Calculated properties

When Se_Cl in InBaLiCl6 (space group No. 149) (16.7% Se) is calculated with TPSSh, the calculated ε(lowest unoccupied) − ε(highest occupied) is 1.797 eV, the total spin magnetic moment of the cell is 1 Bohr magnetons and the maximum local spin moment is 0.512 Bohr magnetons.
We ran mBEEF on As_i⁰ in Zn2Mg2CsAs3 (space group No. 47) (32-atom cell) and found that its calculated ε(lowest unoccupied) − ε(highest occupied) is 0.000 eV.
When a neutral Ca vacancy (8-fold site) in Ca2AlGeAs (space group P-1) (30-atom cell) is calculated with PBEsol, the calculated ε(lowest unoccupied) − ε(highest occupied) is 0.000 eV.
When Bi_Si in InSiTe3 (space group No. 162) (25% Bi) is calculated with M06-SX (remark: doubtful: a hybrid seldom loses a moment, so this one has probably kept a false state from its start), the calculated ε(lowest unoccupied) − ε(highest occupied) is 0.000 eV, the total spin magnetic moment of the cell is 0.000 Bohr magnetons and the maximum local spin moment is 0.000 Bohr magnetons.
When V_Se⁰ (site 2 of 4) in Ge2SSe (space group No. 8) (48-atom cell) is calculated with HSE06, the calculated ε(lowest unoccupied) − ε(highest occupied) is 0.000 eV.
When Sb_Te (next to 3 Al) in AlGa3TeSe3 (space group No. 156) (1 in 6) is calculated with HSE06+D3(BJ), the calculated ε(lowest unoccupied) − ε(highest occupied) is 0.000 eV.
When Ru_Ga (site 2 of 2) in γ-gallium selenide (1 in 14) is calculated with rVV10, the calculated ε(lowest unoccupied) − ε(highest occupied) is 0.000 eV.
We ran DD-r2SCANH on S_O in CuBaO6I (space group No. 149) (16.7% S) and found that its calculated ε(lowest unoccupied) − ε(highest occupied) is 2.383 eV, its total spin magnetic moment of the cell is 2 Bohr magnetons and its maximum local spin moment is 0.999 Bohr magnetons.
We ran HSE06 on Fe_In (site 5 of 6) in In8P5As3 (space group No. 8) (1 in 16) and found that its calculated ε(lowest unoccupied) − ε(highest occupied) is 0.000 eV, its total spin magnetic moment of the cell is 3 Bohr magnetons and its maximum local spin moment is 3.345 Bohr magnetons.
We ran r2SCANh on a neutral Si-on-Ge antisite (next to 1 Ge, 1 Si and 2 Sn) in Sn5Ge2Si9 (space group P1) (32-atom cell) and found that its calculated ε(lowest unoccupied) − ε(highest occupied) is 0.094 eV.
We ran r2SCAN+D3(BJ)-ATM on Nb_Cu in stannite ZnCu2GeTe4 (1 in 8) (remark: doubtful: the moment doesn't fit the electron count, so bands are partly filled on this k-mesh) and found that its calculated ε(lowest unoccupied) − ε(highest occupied) is 0.000 eV.
When Ba2Si (dibarium silicide) (space group No. 62) is calculated with r2SCAN+SOC, the calculated ε(lowest unoccupied) − ε(highest occupied) is 0.157 eV.